First-principles data

Task: estimate the r2SCAN meta-GGA result for germanium in an interstitial position (Geᵢ) in β-gallium sesquioxide in C2/m, monoclinic (in the lowest form on its migration path) (remark: a rival form or path lies close; not checked against measurements).
Answer: relaxation volume in charge state +2 with the Fermi level at the valence band maximum 19.2 Å³ and relaxation volume (charge state +2, electron reservoir at the CBM) 33.7 Å³

Q: What does r2SCAN meta-GGA give for aluminum replacing silicon (AlSi) in orthorhombic titanium disilicide (TiSi₂) in Cmcm, orthorhombic (the 4c Si site whose nearest neighbor is Si at 2.38 Å)?
A: The point-defect relaxation volume from a 216-site supercell calculation is 2.5 Å³, the separation between the defect atom and its nearest Si neighbour is 2.46 angstrom, the distance of the Al defect atom from the centre of its site is 0.22 angstrom and the Q_Bader(Al), defect atom is 0.86 e.